Simulation summary

HSE06-D3(BJ)//r2SCAN+rVV10 with a ωB97M-V cluster correction run on Si(100)-(2×1):H (one H per dimer atom), reaction Si-H* + SiHCl3 → Si-Cl* + SiH2Cl2 (ligand's swap with surface hydrogen), 1.18 nm² supercell (remark: not checked against measurements) finished: reactant adsorption energy (negative if bound) = -0.43 eV, reaction energy with reactants and products at infinite separation = -0.03 eV, energy change on going from infinitely separated reactants to surface-bound products, before any desorb = -0.36 eV, energy required to desorb the gaseous product = 0.33 eV
DFT (r2SCAN) run on reduced-density amorphous InGaZnO₄ (ρ = 5.53 g cm⁻³), Zn atom (bonded to 4 O; 3.61 Å from the defect) at interstitial H (charge +1; as a hydroxyl; nearest metals Zn at 2.5 Å, In at 2.6 Å, In at 2.6 Å, In at 2.7 Å and Ga at 2.9 Å) (remark: such values missed their lab check; a learned potential made the glass) finished: ⁶⁷Zn quadrupolar coupling constant C_Q = 20.9 MHz, asymmetry ηQ of the quadrupole coupling tensor = 0.89
LC-ωPBE-D3(BJ)/SMD//B3LYP-D4 run on water attack facilitated by H₃PO₄(aq) on the SiN_x model cluster Si(NH₂)₃-NHSi(NH₂)₃ with rupture of the Si–N bond, 3 extra explicit H2O, [etchant] = 1 M, associative pathway (remark: this method missed its lab check; the change with temperature is unreliable; probably overstates the barrier, as another protonated group would leave first; ωB97M-V's Si-N barriers are far below those from measured etch rates) finished: log10 of the Eyring rate constant per bond (s⁻¹) at 80 °C and 1 M etchant = 5.7, log10 of the Eyring rate constant per bond (s⁻¹) at 160 °C and 1 M etchant = 7.2
scalar-relativistic r2SCAN run on an isolated pair of neutral Mg and Sr atoms, lowest electronic state found, positive if the Sr end is positive finished: μ(R = 3 Å) = -0.47 D, μ(R = 3.25 Å) = -0.30 D, μ(R = 3.5 Å) = -0.06 D, μ(R = 3.75 Å) = 0.11 D
ωB97M-V/SMD//B3LYP-D4 run on transition state in the aqueous cleavage of the In-N bond of [In(OH)3-NH2]⁻ (a cluster model of InN in an alkali) by acid hydrolysis with H3O⁺, 3 further explicit waters, etchant at 1 mol/L, hydrolysis; at this point: In-N breaks finished: WBI(In–N_leaving) = 0.10, IAO charge on the central In atom = 1.61 e, leaving-nitrogen IAO charge = -0.84 e
r2SCAN on r2SCAN+rVV10 geometries run on silanol-terminated SiO₂ (α-cristobalite, (101) face) with 4.9 single ≡Si–OH sites per nm², surface O atom (bonded to Si, and to W of the adsorbate; 0.1 Å above the adsorbate-free surface's top heavy atom) beside the adsorbed product of the step O-WF5* + BEt3 → O-WEtF4* + BEt2F (earlier: WF6 binds at O-H and loses F as HF), adsorbed at a surface density of 0.61 × 10¹⁴ per cm² (remark: the product may have lower forms) finished: O Bader charge (ground state) = -1.28 e, Bader charge of O with the core hole (hole charge included) = -0.78 e
r2SCAN+rVV10//rev-vdW-DF2 run on ligand-dissociation step Rh(cyclo[CCH₂CH₂CHCHCH₂CH₂CH])* ⟶ Rh* + cyclo[CCH₂CH₂CHCHCH₂CH₂CH]* at the Rh(211) surface (remark: this method puts whole depositions too far uphill; the slab's lower magnetic state isn't used) finished: reaction energy with each species adsorbed separately = 0.15 eV
r2SCAN-D4//ωB97X-D3(BJ) run on gas-phase dissociative ionization e⁻ + ZrCpH3 → ZrH3 + Cp⁺ + 2 e⁻ (remark: not checked against measurements) finished: 0 K thermochemical threshold energy = 12.70 eV
RPBE//rev-vdW-DF2 run on the reaction AlI3* + ScI3* → AlI4* + ScI2* on Al/Sc-terminated Al3Sc(111) (remark: the barrier may be too low, as DFT didn't follow the whole path; only an estimate, as no saddle converged; the top lies below the separated reactants or products) finished: activation energy Ea (reference: reactants adsorbed separately) = 1.29 eV
DFT (r2SCAN) run on monoclinic HfO₂ (P2₁/c), O–Zr complex (Oᵢ–Zr_{Hf}), charge +2, C1 symmetry, atom: the defect's O, with 2 O and 2 Hf as neighbours finished: largest eigenvalue of the on-site force-constant matrix (all other atoms held fixed) = 23.3 eV/Å², second-largest eigenvalue of the single-atom Hessian (all other atoms frozen) = 14.0 eV/Å², smallest eigenvalue of the on-site force-constant matrix with all other atoms held fixed = 7.10 eV/Å²
hybrid DFT (HSE06) run on Zr-substituted wurtzite GaN (cation-site fraction 12.5%) with compensating cation vacancies (cation-site fraction 4.17%), fully relaxed, single Ga₄₀Zr₆N₄₈ SQS (remark: not checked against measurements) finished: a-axis length = 3.249 Å, c = 5.168 Å
rev-vdW-DF2 run on SiHCl adspecies on the Si termination of CoSi₂(111) (remark: this method missed its lab check; some starts fell apart, so it may be short-lived) finished: energy of formation from SiH₄(g), HCl(g) and H₂(g) = -1.70 eV